bare β-Si3N4(10-10), surface N atom (bonded to 2 Si, and to Hf of the adsorbate; level with the adsorbate-free surface's top heavy atom) beside reacted Hf(NMe2)4 (split into C6H17HfN3 (on N and Si), H (on N) and C2H6N (on Si)), coverage 0.76 per nm²; r2SCAN ΔSCF on r2SCAN+rVV10 geometries (remark: its lab check passed, but had no case like this; other products may be lower); N 1s binding energy (referenced to the vacuum level of the adsorbate-free surface, calibrated to one measured line) 402.62 eV; ΔBE(N 1s) vs. the substrate peak -0.89 eV; initial-state contribution to the substrate-referenced nitrogen 1s binding-energy shift -0.60 eV; final-state term of ΔEB(N 1s) relative to the substrate peak -0.29 eV
amino-functionalized (001) facet of monoclinic-phase HfO₂, carrying 3.8 NH₂ bridges and 3.8 OH bridges per nm², N atom (bonded to 3 H, and to Hf of the surface; donating an H bond to O) of intact adsorbed NH3, adsorbate coverage of 0.95 per nm²; PBEsol ΔSCF on r2SCAN+rVV10 geometries (remark: its lab check passed, but had no case like this; the surface is metastable, as it has a lower form); N 1s binding energy (referenced to the vacuum level of the adsorbate-free surface, calibrated to one measured line) 404.93 eV